1. HfTiSi₂O₈ [Pm], N incorporated on the O sublattice (NO) (site 8 of 8), site fraction 1/32: r2SCAN+D3(BJ)-ATM ΔE_sub 4.58 eV
2. W-Pd-Cu compound WPd₃Cu₂ [P4/mmm], Cr incorporated on the W sublattice (CrW), site fraction 1/4: PET-OMat-S (machine-learned potential) ΔE_sub 0.15 eV
3. β-MoB2 [R-3m], Ga substituting for Mo, 1 in 8: PET-OMat-S (machine-learned potential) ΔE_sub 3.60 eV
4. K2CoS2 [No. 72], Rb dopant on a K site, site fraction 1/12: PBEsol (remark: not the ground state) ΔE_sub 0.08 eV
5. zirconium nickel silicide ZrNi₂Si₂ [I4/mmm], Pd incorporated on the Ni sublattice (PdNi), site fraction 1/10: r2SCAN+rVV10 ΔE_sub 0.27 eV
6. ZrNi4Ga [F-43m], Cd substituting for Ga, 1 in 4: PBEsol ΔE_sub 0.43 eV
7. CdGePAs [Cc], S substituting for P, 1 in 8: r2SCAN ΔE_sub 0.23 eV
8. Cd₅Hg₃Se₆Te₂ [P1], As incorporated on the Te sublattice (AsTe) (next to 2 Cd and 2 Hg), site fraction 1/4: PBEsol ΔE_sub 1.17 eV